Calculated properties

With PET-MAD-S 1.6 (machine-learned potential), we obtain for Hf2Ir [I4/mmm, no. 139] a frequency of the lowest Γ-point optical mode (negative values denote imaginary frequencies) of 113.0 cm⁻¹.
With PET-OMat-S (machine-learned potential), we obtain for La6InAgZn4 [I4/mmm, no. 139] ([001] axis strained uniaxially by +1.2%) a frequency of the lowest Γ-point optical mode (negative values denote imaginary frequencies) of 26.65 cm⁻¹.
With MACE-MPA-0 (machine-learned potential), we obtain for HfV2CN2 [I4mm, no. 107] a frequency of the lowest Γ-point optical mode (negative values denote imaginary frequencies) of 114.2 cm⁻¹.
With r2SCAN meta-GGA, we obtain for W2SiGe [Pmmm, no. 47] a frequency of the lowest Γ-point optical mode (negative values denote imaginary frequencies) of -123.8 cm⁻¹.
With GGA-PBEsol, we obtain for CaPb2F6 [Immm] (on the lattice of SrPb2F6) a frequency of the lowest Γ-point optical mode (negative values denote imaginary frequencies) of 45.03 cm⁻¹, an average high-frequency dielectric constant of 3.022 and a mean long-wavelength refractive index of 1.738.
With HSE06 hybrid DFT, we obtain for MgCd3SeTe3 [R3m, no. 160] a frequency of the lowest Γ-point optical mode (negative values denote imaginary frequencies) of 25.85 cm⁻¹.
With PET-OMat-S (machine-learned potential), we obtain for In4GaAs5 [Imm2, no. 44] a frequency of the lowest Γ-point optical mode (negative values denote imaginary frequencies) of 45.41 cm⁻¹.
Calculations on Ca2Sb2O7 [C2/m, no. 12] with r2SCAN+D3(BJ) yield a frequency of the lowest Γ-point optical mode (negative values denote imaginary frequencies) of 81.22 cm⁻¹, an average high-frequency dielectric constant of 3.118 and a mean long-wavelength refractive index of 1.766.
With GGA-PBEsol, we obtain for Na3PS4 [Pmn21] a frequency of the lowest Γ-point optical mode (negative values denote imaginary frequencies) of 28.87 cm⁻¹.
With SevenNet-0+D3(BJ) (machine-learned potential), we obtain for La2AlInO6 [R-3, no. 148] a frequency of the lowest Γ-point optical mode (negative values denote imaginary frequencies) of 55.17 cm⁻¹.
With GGA-PBEsol, we obtain for TbFe2B2 [I4/mmm, no. 139] a frequency of the lowest Γ-point optical mode (negative values denote imaginary frequencies) of 140.5 cm⁻¹.
With PET-OMat-S (machine-learned potential), we obtain for CoAlF6 [R-3, no. 148] a frequency of the lowest Γ-point optical mode (negative values denote imaginary frequencies) of 108.7 cm⁻¹.
With SevenNet-0 (machine-learned potential), we obtain for Ba4O3F [Pm-3m] a frequency of the lowest Γ-point optical mode (negative values denote imaginary frequencies) of 63.20 cm⁻¹.
Calculations on SrCaAuSb [F-43m, no. 216] with GGA-PBEsol yield a frequency of the lowest Γ-point optical mode (negative values denote imaginary frequencies) of 44.91 cm⁻¹.
Calculations on K3HCl2 [P-3m1, no. 164] ([11-20] axis strained uniaxially by +1.5%) with GGA-PBEsol yield a frequency of the lowest Γ-point optical mode (negative values denote imaginary frequencies) of 65.29 cm⁻¹, an average high-frequency dielectric constant of 2.507 and a mean long-wavelength refractive index of 1.583.
Calculations on Ba2CN2F2 [P-3m1, no. 164] with GGA-PBEsol yield a frequency of the lowest Γ-point optical mode (negative values denote imaginary frequencies) of 51.06 cm⁻¹, an average high-frequency dielectric constant of 2.837, a mean long-wavelength refractive index of 1.684 and a birefringence (n_e − n_o) of 0.192.